DFT results

Ba6Mg2In in #69
functional: r²SCAN
magnetisation: 0.005 T
spin polarisation at Fermi level: 1 %

Y2CuIn3 in #8
functional: r²SCAN
magnetisation: 0.047 T
spin polarisation at Fermi level: 18 %

Na3CeMn2Se6 in #12
functional: r²SCAN
magnetisation: 0.37 T
spin polarisation at Fermi level: 100 %

TlHgV2Br8 in #1
functional: r2SCAN+U+rVV10
magnetisation: 0.089 T

WMo14Cr in #123
functional: r²SCAN
magnetisation: 0.028 T
spin polarisation at Fermi level: 0.0 %

In2Rh3O8 in C2/m
functional: r²SCAN
magnetisation: 0.075 T
spin polarisation at Fermi level: -98 %

YbPa3O8 in Pm-3m
functional: r²SCAN
magnetisation: 0.074 T
spin polarisation at Fermi level: 92 %

Ni2FePaO6 in R3
functional: r2SCAN+U
magnetisation: 0.51 T

Cs4NaCe3Se8 in R-3m
functional: r2SCAN+rVV10
magnetisation: 0.022 T
spin polarisation at Fermi level: 100 %

NaBaPuCl6 in #163
functional: r2SCAN+rVV10
magnetisation: 0.21 T

Ti11Zn9Ga4 in Cmmm
functional: r²SCAN
magnetisation: 0.022 T
spin polarisation at Fermi level: 5 %

CuMn2(PO4)3 in P-1
functional: r2SCAN+U
magnetisation: 0.39 T

KMgVCl6 in #15
functional: r2SCAN+U+rVV10
magnetisation: 0.099 T

K2TlNpCl6 in #14
functional: r2SCAN+rVV10
magnetisation: 0.15 T

Cs3Ag2ScF9 in #164
functional: r²SCAN
magnetisation: 0.044 T
spin polarisation at Fermi level: -100 %

KRhHF6 in P1
functional: r²SCAN
magnetisation: 0.096 T

LiMnCrTi3(PO4)6 in R3
functional: r2SCAN+U
magnetisation: 0.053 T

Ti6FeCo5 in Cmmm
functional: r²SCAN
magnetisation: 0.33 T
spin polarisation at Fermi level: 65 %

ZnPuO4 in Pnc2
functional: r2SCAN+U
magnetisation: 0.30 T

Ag2Mn2Fe(PO4)3 in #5
functional: r2SCAN+U
magnetisation: 0.25 T

FeTi3S6 in #148
functional: r²SCAN
magnetisation: 0.15 T
spin polarisation at Fermi level: -47 %
observed: FeTi3S6 (phase not stated): saturation moment per atom = 0.21 μB (saturation moment, per intercalated metal atom)

TlNpWO6 in C2/m
functional: r²SCAN
magnetisation: 0.15 T

CaU3P4 in #65
functional: r²SCAN
magnetisation: 0.47 T
spin polarisation at Fermi level: 76 %

Co2FeS4 in #91
functional: r²SCAN
magnetisation: 0.21 T
spin polarisation at Fermi level: -11 %

RaRu2Xe5F22 in #69
functional: r²SCAN
magnetisation: 0.12 T

NiRh2Pt5 in #69
functional: r²SCAN
magnetisation: 0.51 T
spin polarisation at Fermi level: -13 %

Y3Co2Pd in P4/mmm
functional: r²SCAN
magnetisation: 0.11 T
spin polarisation at Fermi level: 40 %

Hf2CuAl3 in P63/mmc
functional: r²SCAN
magnetisation: 0.14 T
spin polarisation at Fermi level: -12 %

MgTaTeO6 in #163
functional: r²SCAN
magnetisation: 0.11 T
spin polarisation at Fermi level: 35 %

Ti4Co3Cu in #47
functional: r²SCAN
magnetisation: 0.18 T
spin polarisation at Fermi level: 47 %

SrCaRh in #64
functional: r²SCAN
magnetisation: 0.020 T
spin polarisation at Fermi level: -42 %

Rb2BaLaF8 in #119
functional: r²SCAN
magnetisation: 0.049 T
spin polarisation at Fermi level: -100 %